Calculated properties

formula	space group	case	theory	remark	result	experiment
BaSr3BiSb	Imm2	-	LDA	-	formation enthalpy -0.9 eV per atom	-
Ti2CrN3	P-3m1, no. 164	-	WC	-	electronic DOS in a window of about ±0.4 eV centered on the Fermi energy 0.475 states/eV per atom; spin polarisation in the vicinity of the Fermi level 8.40 %; largest single-site spin moment (m_max) 2.084 μB	-
ZnSb2O6	P42/mnm, no. 136	(001) slab, 14.0 Å thick layer	SevenNet-0 (machine-learned potential)	-	surface energy 1.7 J/m²	-
B20 OsSi	-	(001) slab, 9.6 Å thick layer	GGA-PBE	-	work function Φ 4.9 eV	-
SnGe5Si2	P3m1	neutral Si vacancy (next to 1 Ge and 3 Sn), 32-atom cell	GGA-PBE	-	electronic DOS in a window of about ±0.4 eV centered on the Fermi energy 0.176 states/eV per atom	-
cubic MoO3	-	vanadium on the molybdenum site, 1/8 substitution	optB88-vdW	doubtful: it includes the strain energy of another functional's geometry	substitutional energy 0.6 eV	-
2H-CuGaO2	P63/mmc, no. 194	(10-10) slab, 12.7 Å thick layer	PET-MAD-S 1.6 (machine-learned potential)	-	surface energy 0.9 J/m²	-
SnGe3S2Se2	Pm, no. 6	-	HSE06@PBE	-	calculated maximum bandgap in the neighbourhood of the Fermi energy 1.471 eV; calculated HOMO-LUMO energy gap ΔEHL 1.471 eV	-
In6Al	C2/m, no. 12	neutral Vac_Al defect, in the aluminum-rich limit, using a cell of 35 atoms	LDA	doubtful: it includes the strain energy of another functional's geometry	formation energy E_f 0.1 eV	-
ordered Zr0.5Ti0.5N	P4/mmm, no. 123	(110) slab, 6.6 Å thick layer	LDA	doubtful: it includes the strain energy of another functional's geometry	surface energy 1.7 J/m²	-
Mg4SnSiO8	F-43m	neutral Sn-on-Mg antisite, 28-atom cell, from the pure elements	GGA-PBE	-	formation energy E_f 5.2 eV	-
HfSiC2	Cm, no. 8	-	AM05	doubtful: it includes the strain energy of another functional's geometry	formation enthalpy -0.1 eV per atom	-
Cd2SnO4	Pbam	(010) surface, 9.9 Å film	GGA-PBE	doubtful: it includes the strain energy of another functional's geometry	surface energy 1.0 J/m²	-
1T-PtSSe	-	ultrathin sheet, 3-layer	LDA	doubtful	work function Φ 4.7 eV	-
Al3InPAs3	Pm, no. 6	neutral P_i defect, 32-atom supercell, referenced to the pure elements	SevenNet-0 (machine-learned potential)	-	formation energy E_f 1.7 eV	-
Al3B5N8	Cm, no. 8	neutral Vac_N defect (site 7 of 8), 32-atom simulation cell	r²SCAN	-	mean radial shift ⟨Δr⟩ of the defect's first neighbours (negative if inward) 0.114 Å; maximum host-atom displacement Δr_max 0.199 Å	-
HfO2	P21212	(010) surface, 10.3 Å film	GGA-PBEsol	-	surface energy 2.9 J/m²	-
Ga3As2Sb	P3m1	(11-20) surface, 8.3 Å film	LAK	-	CBM depth below vacuum 3.8 eV	-
TaSiC2	P-4m2, no. 115	B_C defect, 1/16 substitution	GGA-PBEsol	-	electronic DOS in a window of about ±0.4 eV centered on the Fermi energy 0.466 states/eV per atom	-
Hf4ZnSn	C2/m, no. 12	-	GGA-PBEsol	-	electronic DOS in a window of about ±0.2 eV centered on the Fermi energy 0.461 states/eV per atom	-
rock salt InTe	-	(001) slab, 15.7 Å thick layer	GGA-PBEsol	-	electronic DOS in a window of about ±0.2 eV centered on the Fermi energy 0.488 states/eV per atom	-
TaV3Zr4C4N4	P3m1, no. 156	-	SevenNet-l3i5 (machine-learned potential)	-	formation enthalpy -0.6 eV per atom	-
MnI2	P-3m1	sheet, 3 layers	LDA	not the ground state	VBM depth below vacuum 5.5 eV	-
w-BN	-	(11-20) slab, 8.9 Å thick layer	WC	-	CBM depth below vacuum 2.9 eV	BN (cubic, F-43m): electron affinity = -0.3 eV
Pd2Au3Ag	C2/m, no. 12	-	PET-OMAD-S (machine-learned potential)	-	V/N 16 Å³ per atom	-
Fe4CoNi3	Cmmm	-	PET-OMat-S (machine-learned potential)	-	K0 160 GPa	-
NbWO4	Cmmm, no. 65	-	PET-MAD-S 1.6 (machine-learned potential)	-	K0 254 GPa	-
HfTiS4	Pc	(010) surface, 12.4 Å film	GGA-PBE	-	mean nearest-neighbour (NN) spacing 2.397 Å; separation of the film's two opposite outermost atomic planes 12.16 Å; minimum interatomic distance 2.306 Å	-
ZrSSe	P3m1, no. 156	ultrathin sheet, 4-layer	PET-OMAD-S+D3(BJ) (machine-learned potential)	-	energy of cleavage 0.8 J/m²	-
rock salt CsCl	Fm-3m, no. 225	(110) slab, 14.6 Å thick layer	GGA-PBEsol	-	mean nearest-neighbour (NN) spacing 3.358 Å; separation of the film's two opposite outermost atomic planes 12.00 Å; minimum interatomic distance 3.326 Å	-
ScAl3O6	P-3m1	neutral Al-on-Sc antisite, 40-atom cell, from the pure elements	PET-OMat-S+D3(BJ) (machine-learned potential)	-	formation energy E_f 1.4 eV	-
Li4PCl	R-3m, no. 166	(11-20) slab, 8.4 Å thick layer	PBE0@PBE	-	calculated minimum direct band gap 2.842 eV	-